IrTiZr (space group Imma, no. 74) | DFT-r2SCAN | elastic constant (C11) 247 GPa | elastic constant (C12) 86.2 GPa | elastic constant (C13) 165 GPa | elastic constant (C22) 385 GPa | elastic constant (C23) 127 GPa | elastic constant (C33) 296 GPa
C14 LuMg2 | DFT-r2SCAN (remark: metallic, and in good metals electrons carry most of the heat) | electronic thermal conductivity by Wiedemann Franz at 300 K 29 W/(m K) | bulk over shear modulus 1.60 | longitudinal sound speed 4.17 km/s | transverse sound speed 2.43 km/s | mean sound speed 2.70 km/s | Debye temperature 276 K | minimum lattice thermal conductivity 0.59 W/(m K)
CIn4La9 (space group I4/m, no. 87) | DFT-r2SCAN | mean Bader basin volume (La) 29.2 Å³ | mean Bader basin volume (In) 43.5 Å³ | mean Bader basin volume (C) 18.2 Å³
HfTi3Fe4 (space group P4/mmm) | DFT-r2SCAN | energy of formation -0.17 eV/atom
F5NaORb2V (space group I4mm, no. 107) | r2SCAN+U | electrons per atom (filled shells, F 2p) 5.7 | band centre from the valence band top (filled shells, F 2p) -4.03 eV
Fe10Si2Y (space group Immm, no. 71) | DFT-r2SCAN | energy of formation -0.19 eV/atom
C3Hf4Sn (space group P6_3/mmc, no. 194) | DFT-r2SCAN | nearest neighbours (Hf–C) 2.23 Å | nearest neighbours (Hf–Sn) 3.07 Å
La2Cu3Si5 (space group Ibam) | DFT-r2SCAN | mean Bader basin volume (La) 20.6 Å³ | mean Bader basin volume (Cu) 14.6 Å³ | mean Bader basin volume (Si) 17.6 Å³